the reaction Ru(chd)(CO)3* + O* → Ru(CO)3* + cyclo[CH(O)CH2CH2CHCHCH]* on Ru(0001) (chd: 1,3-cyclohexadiene) was studied in harmonic transition-state theory on RPBE//rev-vdW-DF2 (remark: only an estimate, as no saddle converged), where its common logarithm of the rate constant of the forward reaction in s⁻¹ per site, at 200 °C and unit coverages equals -9.5, its common logarithm of the rate constant of the forward reaction in s⁻¹ per site, at 300 °C and unit coverages equals -5.1, its common logarithm of the rate constant of the forward reaction in s⁻¹ per site, at 400 °C and unit coverages equals -2.1 and its log10 of the reverse reaction rate per site in s⁻¹ at unit coverages and 300 °C equals -2.7.
the reaction Mo((CH3)3CN)2(N(CH3)2)2* → Mo((CH3)3CN)2(N(CH3)2)* + N(CH3)2* on Mo(110) precovered with 3.4 C2H5 per nm² (slab area 1.75 × 10⁻¹⁴ cm² per cell) was studied in harmonic transition-state theory on r²SCAN+rVV10//rev-vdW-DF2 (remark: the same calculation in rev-vdW-DF2 missed its lab check on clean surfaces' barriers; the layer rearranges into a higher form than its reference, and a lower one may exist; the barrier may be too high, as the path starts above the reactants' lowest state; may be too fast, as any rise to the separated fragments isn't counted), where its log10 of the forward rate constant in s⁻¹ at 200 °C equals 7.6, its log10 of the forward rate constant in s⁻¹ at 300 °C equals 8.6 and its log10 of the forward rate constant in s⁻¹ at 400 °C equals 9.4.